Crystal & Symmetry & Theory & Result \\
\hline
C10H12CuN2O8S2 & #14 & r²SCAN+rVV10 & average atomic basin volume of nitrogen from Bader analysis 12.4 Å^3; average atomic basin volume of hydrogen from Bader analysis 4.4 Å^3; average atomic basin volume of copper from Bader analysis 9.7 Å^3; average atomic basin volume of carbon from Bader analysis 10.1 Å^3; average atomic basin volume of oxygen from Bader analysis 17.2 Å^3; average atomic basin volume of sulfur from Bader analysis 5.0 Å^3 \\
TaTi2Zn3 & #123 & r2SCAN & unscreened Drude ħω_p 4.77 eV; unscreened plasma energy (minimum over polarisation directions) 3.25 eV; lowest plasmon energy ħω_pl 15.92 eV; total solar absorptance of an opaque surface 43 %; visible light transmittance of a 10 nm film 25 %; width of the hyperbolic frequency range 0.00 eV \\
AgCa2Ge4Pt3 & #115 & r2SCAN & density of states at the Fermi energy 0.39 per eV per atom \\
BaGePd2Se4 & #121 & r²SCAN+rVV10 & 4p orbital population per Ge atom (occupied states) 2.2; 4p orbital population per Se atom (occupied states) 4.6; normalized first moment of the occupied Se 4p projected density of states about EF -3.67 eV \\
CsRhS3U & #63 & r²SCAN+rVV10 & normalized first moment of the occupied U 5f projected density of states about EF -1.02 eV; 3p orbital population per S atom (occupied states) 4.4; normalized first moment of the occupied S 3p projected density of states about EF -3.61 eV \\
La2ScZn3 & #194 & r2SCAN & density of states at the Fermi energy 0.91 per eV per atom \\
HfMn10Si2 & #63 & r2SCAN & E_f -0.17 eV per atom \\
Sn3V12W & #47 & r2SCAN & average atomic basin volume of vanadium from Bader analysis 12.5 Å^3; average atomic basin volume of tungsten from Bader analysis 22.1 Å^3; average atomic basin volume of tin from Bader analysis 22.0 Å^3 \\
Ni2In-type EuH2 & - & r2SCAN & second-order elastic constant C11 104 GPa; second-order elastic constant C12 51.6 GPa; second-order elastic constant C13 20.7 GPa; second-order elastic constant C33 73.1 GPa; second-order elastic constant C44 36.0 GPa \\
Sm5V2O12 & C2/m & r²SCAN+U & E_f -3.44 eV per atom \\
BaSrTi2N4 & P4mm & r²SCAN + SOC & spin splitting ΔEVB 0.00 meV; CB spin splitting 0.00 meV \\
Ca2Ir2Mg3 & #12 & r2SCAN & compression modulus 63 GPa \\
Al5Pt3Y & #62 & r2SCAN & density of states at the Fermi energy 0.31 per eV per atom \\
Cd2FeNpO6 & #2 & r²SCAN+U & net spin moment 0.50 μB/atom \\
F6HHgLi2 & #12 & r²SCAN shifted to the HSE06 gap & refractive index extrapolated to infinite wavelength 1.84; high-frequency dielectric constant ε∞ 3.40; 589 nm refractive index 2.54; optical birefringence (λ → ∞) 0.614; optical anisotropy Δn (589 nm) 1.621; direct absorption onset at α = 1 μm⁻¹ 2.31 eV \\
BeN3NpSr & #11 & r²SCAN shifted to the HSE06 gap & refractive index extrapolated to infinite wavelength 2.45; high-frequency dielectric constant ε∞ 5.99; 589 nm refractive index 2.63; optical birefringence (λ → ∞) 0.401; optical anisotropy Δn (589 nm) 0.593; direct absorption onset at α = 1 μm⁻¹ 2.75 eV \\
InNiRhY & #216 & r2SCAN & Re εr at 633 nm wavelength -1.4; imaginary part of the dielectric function at 633 nm 14 \\
AgGa3Y3 & #12 & r2SCAN & modulus of rigidity (G) 46.4 GPa; Young modulus 116 GPa; transverse contraction ratio 0.25; crystal density 6.11 g/cc; B 76.2 GPa; A^U 0.14 \\
BiMg4Rh & #15 & r2SCAN & mean net atomic charge of Mg from Bader analysis 1.44 e; mean net atomic charge of Rh from Bader analysis -3.48 e; mean net atomic charge of Bi from Bader analysis -2.27 e \\
Ag2K2NpTe4 & #12 & r²SCAN+rVV10 & hole eff. mass (b direction) 0.34 m_0; effective hole mass along a direction 17° from the a axis 5.0 m_0; hole eff. mass (17° from ab-plane normal) 12 m_0 \\
Bi3O7Te & #20 & r2SCAN & mean net atomic charge of Bi from Bader analysis 1.96 e; mean net atomic charge of Te from Bader analysis 2.87 e; mean net atomic charge of O from Bader analysis -1.25 e \\
B2Co2Nd & #14 & r2SCAN & E_f -0.40 eV per atom \\
V2W3 & #2 & r2SCAN & unscreened Drude ħω_p 5.85 eV; unscreened plasma energy (minimum over polarisation directions) 5.38 eV; lowest plasmon energy ħω_pl 10.81 eV; Q_LSP (−ε′/ε″) at 633 nm 0.04; total solar absorptance of an opaque surface 36 %; visible light transmittance of a 10 nm film 19 % \\
F4K2Ra & #141 & r²SCAN + SOC & r²SCAN bandgap including SOC 6.10 eV \\